Computed values

ωB97M-V/SMD//B3LYP-D4 gives the aqueous cleavage of the Si-O bond of Si(OH)2-O in the ring Si(OH)2O(Si(OH)2O)3 (a cluster model of SiO2) by water (helped by H3PO4) (1 M etchant, 3 more waters treated explicitly, associative channel) (remark: this method missed its lab check) a gas-phase electronic contribution to the activation free energy at 25 °C of 91.6 kJ mol⁻¹, a continuum solvation correction ΔΔG_solv to the free-energy barrier at 25 °C of -23.9 kJ mol⁻¹, a zero-point energy contribution to the Gibbs free energy of activation at 25 °C of -0.9 kJ mol⁻¹, a thermal enthalpy correction to ΔG‡ (excluding ZPE) at 25 °C of -5.9 kJ mol⁻¹ and a contribution of the entropy of activation to ΔG‡ at 25 °C (−TΔS‡) of 14.6 kJ mol⁻¹.

ωB97M-V/SMD//B3LYP-D4 predicts that F⁻-induced Si–N bond scission in Si(NH₂)F₂-NH₂ (a cluster representing silicon nitride) in water (1 M etchant, 3 more waters treated explicitly, associative channel) (remark: this method missed its lab check; ωB97M-V's Si-N barriers are far below those from measured etch rates) has a gas-phase electronic contribution to the activation free energy at 25 °C of -34.8 kJ mol⁻¹, a continuum solvation correction ΔΔG_solv to the free-energy barrier at 25 °C of 22.0 kJ mol⁻¹, a zero-point energy contribution to the Gibbs free energy of activation at 25 °C of 3.9 kJ mol⁻¹, a thermal enthalpy correction to ΔG‡ (excluding ZPE) at 25 °C of -8.1 kJ mol⁻¹ and a contribution of the entropy of activation to ΔG‡ at 25 °C (−TΔS‡) of 70.0 kJ mol⁻¹.

ωB97M-V/SMD//B3LYP-D4 predicts that the aqueous cleavage of the Si-H bond of Si(GeH3)2(SiH3)-H (a cluster model of SiGe) by OH⁻ (3 further explicit waters, etchant at 1 mol/L, associative path) (remark: this method missed its lab check) has a gas-phase electronic contribution to the activation free energy at 25 °C of -65.4 kJ mol⁻¹, a continuum solvation correction ΔΔG_solv to the free-energy barrier at 25 °C of 83.4 kJ mol⁻¹, a zero-point energy contribution to the Gibbs free energy of activation at 25 °C of 4.0 kJ mol⁻¹, a thermal enthalpy correction to ΔG‡ (excluding ZPE) at 25 °C of -2.7 kJ mol⁻¹ and a contribution of the entropy of activation to ΔG‡ at 25 °C (−TΔS‡) of 59.7 kJ mol⁻¹.

ωB97M-V/SMD//B3LYP-D4 gives the aqueous cleavage of the Si-N bond of Si(NH2)2F-NH2 (a cluster model of silicon nitride) by H3PO4 (3 further explicit waters, etchant at 1 mol/L, associative path) (remark: this method missed its lab check; ωB97M-V's Si-N barriers are far below those from measured etch rates) a gas-phase electronic contribution to the activation free energy at 25 °C of -44.3 kJ mol⁻¹, a continuum solvation correction ΔΔG_solv to the free-energy barrier at 25 °C of 102.4 kJ mol⁻¹, a zero-point energy contribution to the Gibbs free energy of activation at 25 °C of -11.6 kJ mol⁻¹, a thermal enthalpy correction to ΔG‡ (excluding ZPE) at 25 °C of 3.9 kJ mol⁻¹ and a contribution of the entropy of activation to ΔG‡ at 25 °C (−TΔS‡) of -9.0 kJ mol⁻¹.

ωB97M-V/SMD//B3LYP-D4 predicts that the reaction of H₃O⁺(aq) with the low-k SiOCH model cluster SiF₃-CH₃ that hydrolyzes the Si–C bond (1 M etchant, 4 more waters treated explicitly, associative channel) (remark: this method missed its lab check; probably too high, as the hydronium must stay beside the bond) has a gas-phase electronic contribution to the activation free energy at 25 °C of 157.7 kJ mol⁻¹, a continuum solvation correction ΔΔG_solv to the free-energy barrier at 25 °C of -45.2 kJ mol⁻¹, a zero-point energy contribution to the Gibbs free energy of activation at 25 °C of 2.1 kJ mol⁻¹, a thermal enthalpy correction to ΔG‡ (excluding ZPE) at 25 °C of -4.1 kJ mol⁻¹ and a contribution of the entropy of activation to ΔG‡ at 25 °C (−TΔS‡) of 60.1 kJ mol⁻¹.

ωB97M-V/SMD//B3LYP-D4 gives aqueous-phase Ge–O bond scission by HF + H₃O⁺ in the SiGe model cluster GeH₂(SiH₃)-OH (1 M pre-complexed etchant, +3 explicit H2O, associative route) (remark: this method missed its lab check; rough, as its top isn't a saddle) a gas-phase electronic contribution to the activation free energy at 25 °C of -43.8 kJ mol⁻¹, a continuum solvation correction ΔΔG_solv to the free-energy barrier at 25 °C of 15.6 kJ mol⁻¹, a zero-point energy contribution to the Gibbs free energy of activation at 25 °C of 8.1 kJ mol⁻¹, a thermal enthalpy correction to ΔG‡ (excluding ZPE) at 25 °C of 3.7 kJ mol⁻¹ and a contribution of the entropy of activation to ΔG‡ at 25 °C (−TΔS‡) of 42.4 kJ mol⁻¹.

ωB97M-V/SMD//B3LYP-D4 gives the oxidation of the Ge-H bond in the SiGe cluster model Ge(SiH₃)₃-H by aqueous peracetic acid (concerted oxidation with 3 additional explicit waters, etchant concentration 1 mol L⁻¹) (remark: this method missed its lab check; B3LYP-D4 and ωB97M-V disagree, so the saddle may be misplaced; probably too high, as this functional overestimates saddles with a long O-O bond; ωB97M-V's barriers for Ge and SiGe are far above those from measured etch rates) a gas-phase electronic contribution to the activation free energy at 25 °C of 94.5 kJ mol⁻¹, a continuum solvation correction ΔΔG_solv to the free-energy barrier at 25 °C of -14.8 kJ mol⁻¹, a zero-point energy contribution to the Gibbs free energy of activation at 25 °C of -3.5 kJ mol⁻¹, a thermal enthalpy correction to ΔG‡ (excluding ZPE) at 25 °C of 2.7 kJ mol⁻¹ and a contribution of the entropy of activation to ΔG‡ at 25 °C (−TΔS‡) of 48.1 kJ mol⁻¹.

ωB97M-V/SMD//B3LYP-D4 gives Mo–O bond cleavage in MoO₂(OH)-OMoO₂OH (MoO₃ cluster model) by two HF molecules in aqueous solution (with 3 extra waters treated explicitly, 1 mol L⁻¹ preassembled etchant, metal first coordinates the incoming group) (remark: this method missed its lab check; the metal has fewer neighbors than in many solids, so may react far more easily than its film; the metal may hold too few waters; ωB97M-V's barriers on metals are below measured ones; forms with a further bridge, which can be much lower, were left out) a gas-phase electronic contribution to the activation free energy at 25 °C of -11.1 kJ mol⁻¹, a continuum solvation correction ΔΔG_solv to the free-energy barrier at 25 °C of -22.5 kJ mol⁻¹, a zero-point energy contribution to the Gibbs free energy of activation at 25 °C of 11.6 kJ mol⁻¹, a thermal enthalpy correction to ΔG‡ (excluding ZPE) at 25 °C of -3.6 kJ mol⁻¹ and a contribution of the entropy of activation to ΔG‡ at 25 °C (−TΔS‡) of 64.9 kJ mol⁻¹.

ωB97M-V/SMD//B3LYP-D4 gives TaO(OH)₂–OTaO(OH)₂ + H₃O⁺(aq) (Ta–O acid hydrolysis, Ta₂O₅ cluster model) (4 additional explicit water molecules, 1 M etchant, hydrolysis) (remark: this method missed its lab check; the metal has fewer neighbors than in many solids, so may react far more easily than its film; the metal may hold too few waters; ωB97M-V's barriers on metals are below measured ones; forms with a further bridge, which can be much lower, were left out) a gas-phase electronic contribution to the activation free energy at 25 °C of 109.9 kJ mol⁻¹, a continuum solvation correction ΔΔG_solv to the free-energy barrier at 25 °C of -32.7 kJ mol⁻¹, a zero-point energy contribution to the Gibbs free energy of activation at 25 °C of -5.8 kJ mol⁻¹, a thermal enthalpy correction to ΔG‡ (excluding ZPE) at 25 °C of -1.4 kJ mol⁻¹ and a contribution of the entropy of activation to ΔG‡ at 25 °C (−TΔS‡) of 0.9 kJ mol⁻¹.

ωB97M-V/SMD//B3LYP-D4 predicts that OH⁻-induced splitting of Sn(OH)₃-OSn(OH)₃ (SnO₂ model cluster) at its Sn–O bond under aqueous conditions (no further explicit waters, etchant at 1 mol/L, hydrolysis) (remark: this method missed its lab check; the metal has fewer neighbors than in many solids, so may react far more easily than its film; the metal may hold too few waters; with so few waters the separated reactants lie too high, so the etchant seems too reactive; ωB97M-V's barriers on metals are below measured ones; forms with a further bridge, which can be much lower, were left out) has a gas-phase electronic contribution to the activation free energy at 25 °C of 114.5 kJ mol⁻¹, a continuum solvation correction ΔΔG_solv to the free-energy barrier at 25 °C of -22.8 kJ mol⁻¹, a zero-point energy contribution to the Gibbs free energy of activation at 25 °C of 3.0 kJ mol⁻¹, a thermal enthalpy correction to ΔG‡ (excluding ZPE) at 25 °C of -4.1 kJ mol⁻¹ and a contribution of the entropy of activation to ΔG‡ at 25 °C (−TΔS‡) of 8.2 kJ mol⁻¹.

ωB97M-V/SMD//B3LYP-D4 gives aqueous Si–Si hydrolysis of the silicon model cluster SiF₃–Si(SiH₃)₃ (+3 explicit H2O, pure H2O, associative) (remark: this method missed its lab check) a gas-phase electronic contribution to the activation free energy at 25 °C of 116.7 kJ mol⁻¹, a continuum solvation correction ΔΔG_solv to the free-energy barrier at 25 °C of -101.8 kJ mol⁻¹, a zero-point energy contribution to the Gibbs free energy of activation at 25 °C of 5.3 kJ mol⁻¹, a thermal enthalpy correction to ΔG‡ (excluding ZPE) at 25 °C of -3.1 kJ mol⁻¹ and a contribution of the entropy of activation to ΔG‡ at 25 °C (−TΔS‡) of 52.0 kJ mol⁻¹.

ωB97M-V/SMD//B3LYP-D4 predicts that the aqueous cleavage of the Si-N bond of SiF3-NH2 (a cluster model of silicon nitride) by HF with H3O⁺ (3 further explicit waters, etchant at 1 mol/L, its parts already together, associative path) (remark: this method missed its lab check; ωB97M-V's Si-N barriers are far below those from measured etch rates) has a gas-phase electronic contribution to the activation free energy at 25 °C of 70.0 kJ mol⁻¹, a continuum solvation correction ΔΔG_solv to the free-energy barrier at 25 °C of 9.8 kJ mol⁻¹, a zero-point energy contribution to the Gibbs free energy of activation at 25 °C of -6.2 kJ mol⁻¹, a thermal enthalpy correction to ΔG‡ (excluding ZPE) at 25 °C of 0.1 kJ mol⁻¹ and a contribution of the entropy of activation to ΔG‡ at 25 °C (−TΔS‡) of -0.7 kJ mol⁻¹.

ωB97M-V/SMD//B3LYP-D4 gives the aqueous cleavage of the Si-O bond of SiH-O at a corner of the cage Si4O6, whose other corners bear H (a cluster model of hydrogen silsesquioxane) by HF with H3O⁺ (1 M pre-complexed etchant, +3 explicit H2O, associative route) (remark: this method missed its lab check) a gas-phase electronic contribution to the activation free energy at 25 °C of -4.8 kJ mol⁻¹, a continuum solvation correction ΔΔG_solv to the free-energy barrier at 25 °C of -15.5 kJ mol⁻¹, a zero-point energy contribution to the Gibbs free energy of activation at 25 °C of 9.0 kJ mol⁻¹, a thermal enthalpy correction to ΔG‡ (excluding ZPE) at 25 °C of -0.7 kJ mol⁻¹ and a contribution of the entropy of activation to ΔG‡ at 25 °C (−TΔS‡) of 57.3 kJ mol⁻¹.

ωB97M-V/SMD//B3LYP-D4 predicts that Sn(OH)₃–OSn(OH)₃ + H₃O⁺(aq) (Sn–O acid hydrolysis, SnO₂ cluster model) (no further explicit waters, etchant at 1 mol/L, hydrolysis) (remark: this method missed its lab check; the metal has fewer neighbors than in many solids, so may react far more easily than its film; the metal may hold too few waters; with so few waters the separated reactants lie too high, so the etchant seems too reactive; ωB97M-V's barriers on metals are below measured ones; forms with a further bridge, which can be much lower, were left out) has a gas-phase electronic contribution to the activation free energy at 25 °C of 73.0 kJ mol⁻¹, a continuum solvation correction ΔΔG_solv to the free-energy barrier at 25 °C of -18.0 kJ mol⁻¹, a zero-point energy contribution to the Gibbs free energy of activation at 25 °C of -6.0 kJ mol⁻¹, a thermal enthalpy correction to ΔG‡ (excluding ZPE) at 25 °C of -2.3 kJ mol⁻¹ and a contribution of the entropy of activation to ΔG‡ at 25 °C (−TΔS‡) of 4.0 kJ mol⁻¹.

ωB97M-V/SMD//B3LYP-D4 predicts that Si-H bond breaking in SiF₃-H (etch species: HF₂⁻, solvent: water) (1 M etchant, 3 more waters treated explicitly, associative channel) (remark: this method missed its lab check; rough, as its top isn't a saddle) has a gas-phase electronic contribution to the activation free energy at 25 °C of -22.8 kJ mol⁻¹, a continuum solvation correction ΔΔG_solv to the free-energy barrier at 25 °C of 5.9 kJ mol⁻¹, a zero-point energy contribution to the Gibbs free energy of activation at 25 °C of 2.8 kJ mol⁻¹, a thermal enthalpy correction to ΔG‡ (excluding ZPE) at 25 °C of 5.2 kJ mol⁻¹ and a contribution of the entropy of activation to ΔG‡ at 25 °C (−TΔS‡) of 38.5 kJ mol⁻¹.

ωB97M-V/SMD//B3LYP-D4 gives Si-Si bond scission by OH⁻(aq) across the SiH-Si dimer of the H-passivated Si9 cage cut from Si(100) to model silicon (1 M etchant, 3 more waters treated explicitly, associative channel) (remark: this method missed its lab check) a gas-phase electronic contribution to the activation free energy at 25 °C of -102.2 kJ mol⁻¹, a continuum solvation correction ΔΔG_solv to the free-energy barrier at 25 °C of 82.0 kJ mol⁻¹, a zero-point energy contribution to the Gibbs free energy of activation at 25 °C of 11.1 kJ mol⁻¹, a thermal enthalpy correction to ΔG‡ (excluding ZPE) at 25 °C of -1.9 kJ mol⁻¹ and a contribution of the entropy of activation to ΔG‡ at 25 °C (−TΔS‡) of 59.4 kJ mol⁻¹.

ωB97M-V/SMD//B3LYP-D4 predicts that the Ge–H bond-breaking reaction between HF and the Ge(GeH₃)₃–H cluster model of Ge in water (3 more waters included explicitly, 1 mol dm⁻³ etchant, proceeds directly with no adduct) (remark: this method missed its lab check; ωB97M-V's barriers for Ge and SiGe are far above those from measured etch rates) has a gas-phase electronic contribution to the activation free energy at 25 °C of 188.0 kJ mol⁻¹, a continuum solvation correction ΔΔG_solv to the free-energy barrier at 25 °C of -79.9 kJ mol⁻¹, a zero-point energy contribution to the Gibbs free energy of activation at 25 °C of -7.7 kJ mol⁻¹, a thermal enthalpy correction to ΔG‡ (excluding ZPE) at 25 °C of 3.9 kJ mol⁻¹ and a contribution of the entropy of activation to ΔG‡ at 25 °C (−TΔS‡) of 44.2 kJ mol⁻¹.

ωB97M-V/SMD//B3LYP-D4 predicts that the aqueous cleavage of the Si-C bond of Si(OH)3-CH2NH2 (a cluster model of a low-k film, as made or after a plasma) by acid hydrolysis with H3O⁺ (3 further explicit waters, etchant at 1 mol/L, associative path) (remark: this method missed its lab check) has a gas-phase electronic contribution to the activation free energy at 25 °C of 133.9 kJ mol⁻¹, a continuum solvation correction ΔΔG_solv to the free-energy barrier at 25 °C of 29.2 kJ mol⁻¹, a zero-point energy contribution to the Gibbs free energy of activation at 25 °C of -5.9 kJ mol⁻¹, a thermal enthalpy correction to ΔG‡ (excluding ZPE) at 25 °C of -3.4 kJ mol⁻¹ and a contribution of the entropy of activation to ΔG‡ at 25 °C (−TΔS‡) of 5.9 kJ mol⁻¹.

ωB97M-V/SMD//B3LYP-D4 gives the aqueous cleavage of the Si-H bond of SiH(SiH3)2-H (a cluster model of silicon) by two HF (3 further explicit waters, etchant at 1 mol/L, its parts already together, associative path) (remark: this method missed its lab check) a gas-phase electronic contribution to the activation free energy at 25 °C of 93.0 kJ mol⁻¹, a continuum solvation correction ΔΔG_solv to the free-energy barrier at 25 °C of -52.3 kJ mol⁻¹, a zero-point energy contribution to the Gibbs free energy of activation at 25 °C of -0.6 kJ mol⁻¹, a thermal enthalpy correction to ΔG‡ (excluding ZPE) at 25 °C of -0.6 kJ mol⁻¹ and a contribution of the entropy of activation to ΔG‡ at 25 °C (−TΔS‡) of 53.1 kJ mol⁻¹.

ωB97M-V/SMD//B3LYP-D4 predicts that Si-O bond breaking by H₂SO₄ in the water-solvated Si(CH₃)(OH)₂-OSiH₃ cluster model of a low-permittivity organosilicate (1 M pre-complexed etchant, +3 explicit H2O, associative route) (remark: this method missed its lab check) has a gas-phase electronic contribution to the activation free energy at 25 °C of -100.0 kJ mol⁻¹, a continuum solvation correction ΔΔG_solv to the free-energy barrier at 25 °C of 118.8 kJ mol⁻¹, a zero-point energy contribution to the Gibbs free energy of activation at 25 °C of 4.9 kJ mol⁻¹, a thermal enthalpy correction to ΔG‡ (excluding ZPE) at 25 °C of -1.0 kJ mol⁻¹ and a contribution of the entropy of activation to ΔG‡ at 25 °C (−TΔS‡) of 58.7 kJ mol⁻¹.

ωB97M-V/SMD//B3LYP-D4 gives H₃PO₄-induced Zr–O bond scission in Zr(OH)₃-OSi(OH)₃ (a cluster representing zirconium silicate) in water (1 M etchant, 3 more waters treated explicitly, bond from the metal to the incoming group forms first) (remark: this method missed its lab check; the metal has fewer neighbors than in many solids, so may react far more easily than its film; the metal may hold too few waters; ωB97M-V's barriers on metals are below measured ones; forms with a further bridge, which can be much lower, were left out) a gas-phase electronic contribution to the activation free energy at 25 °C of -58.8 kJ mol⁻¹, a continuum solvation correction ΔΔG_solv to the free-energy barrier at 25 °C of 109.2 kJ mol⁻¹, a zero-point energy contribution to the Gibbs free energy of activation at 25 °C of -2.7 kJ mol⁻¹, a thermal enthalpy correction to ΔG‡ (excluding ZPE) at 25 °C of -3.3 kJ mol⁻¹ and a contribution of the entropy of activation to ΔG‡ at 25 °C (−TΔS‡) of 6.5 kJ mol⁻¹.

ωB97M-V/SMD//B3LYP-D4 gives the cleavage of the Si–Si bond in the Si cluster model Si(SiH₃)₂(OH)-SiH₃ by HF in water (1 M etchant, 4 more waters treated explicitly, associative channel) (remark: this method missed its lab check) a gas-phase electronic contribution to the activation free energy at 25 °C of 56.9 kJ mol⁻¹, a continuum solvation correction ΔΔG_solv to the free-energy barrier at 25 °C of -33.3 kJ mol⁻¹, a zero-point energy contribution to the Gibbs free energy of activation at 25 °C of 8.8 kJ mol⁻¹, a thermal enthalpy correction to ΔG‡ (excluding ZPE) at 25 °C of -2.1 kJ mol⁻¹ and a contribution of the entropy of activation to ΔG‡ at 25 °C (−TΔS‡) of 59.9 kJ mol⁻¹.

ωB97M-V/SMD//B3LYP-D4 gives the aqueous cleavage of the Sn-O bond of Sn(OH)3-OIn(OH)2(H2O) (a cluster model of an oxide of In, Ga, Zn or Sn, such as IGZO or ITO) by water (3 further explicit waters, in pure water, hydrolysis) (remark: this method missed its lab check; the metal has fewer neighbors than in many solids, so may react far more easily than its film; the metal may hold too few waters; ωB97M-V's barriers on metals are below measured ones; forms with a further bridge, which can be much lower, were left out) a gas-phase electronic contribution to the activation free energy at 25 °C of 59.6 kJ mol⁻¹, a continuum solvation correction ΔΔG_solv to the free-energy barrier at 25 °C of -10.1 kJ mol⁻¹, a zero-point energy contribution to the Gibbs free energy of activation at 25 °C of 0.2 kJ mol⁻¹, a thermal enthalpy correction to ΔG‡ (excluding ZPE) at 25 °C of -2.4 kJ mol⁻¹ and a contribution of the entropy of activation to ΔG‡ at 25 °C (−TΔS‡) of 4.0 kJ mol⁻¹.

ωB97M-V/SMD//B3LYP-D4 predicts that the aqueous cleavage of the Si-O bond of SiF3-OSi(CH3)3 (a cluster model of a silylated oxide or low-k film) by water (+3 explicit H2O, pure H2O, associative) (remark: this method missed its lab check; a lower path may exist) has a gas-phase electronic contribution to the activation free energy at 25 °C of 69.8 kJ mol⁻¹, a continuum solvation correction ΔΔG_solv to the free-energy barrier at 25 °C of -55.2 kJ mol⁻¹, a zero-point energy contribution to the Gibbs free energy of activation at 25 °C of 6.5 kJ mol⁻¹, a thermal enthalpy correction to ΔG‡ (excluding ZPE) at 25 °C of 1.7 kJ mol⁻¹ and a contribution of the entropy of activation to ΔG‡ at 25 °C (−TΔS‡) of 42.5 kJ mol⁻¹.